Computed values

Task: estimate the HSE06 hybrid DFT result for Hg_Ag in silver chromium thiophosphate (AgCrP₂S₆) (space group P2/c) (1/4 substitution) (remark: not the ground state; doubtful: it includes the strain energy of another functional's geometry).
Answer: energy of substitution 1.13 eV

Q: What does r2SCAN meta-GGA give for Fe substituting for B (6-fold site) in MgB4 (space group Pnma) (1 in 32)?
A: The energy of substitution is 3.25 eV.

Q: What does r2SCAN+rVV10 give for PtAg₃ (space group Pm3̄m) (remark: doubtful)?
A: The mean density of states in a window of roughly ±0.4 eV centred on EF is 0.257 states/eV per atom.

Q: What does r2SCAN+rVV10 give for Co substituting for In in CuAu-ordered CuInS2 (space group P-4m2) (1 in 8) (remark: doubtful: the moment doesn't fit the electron count, so bands are partly filled on this k-mesh)?
A: The net spin magnetic moment per cell is 2.889 μ_B and the largest single-site spin moment (m_max) is 2.294 μ_B.

Task: estimate the AM05 result for Cd_Mg⁰ (site 3 of 3) in Mg₃Cd₂HgTe₆ (space group P3m1) (48-site supercell, all Δμ = 0 relative to the elemental phases) (remark: doubtful: it includes the strain energy of another functional's geometry).
Answer: E_form 0.80 eV

Task: estimate the GGA-PBEsol result for the MnFe₂PdNi₂ (1 1 0) surface (space group P4/mmm) (t_film = 3.7 Å).
Answer: WF 4.67 eV

Q: What does DD-r2SCANH give for V_S⁰ (site 6 of 8) in ordered Cd₀.₇₅Zn₀.₂₅S (space group Pm) (simulation box of 32 atoms)?
A: The computed widest gap in the density of states around EF is 2.737 eV and the computed energy of the lowest unoccupied state relative to the highest occupied state is 2.737 eV.

Task: estimate the vdW-DF3-opt1 result for the RuPt (1 1 0) surface (space group P4/mmm) (t_film = 7.6 Å).
Answer: WF 5.63 eV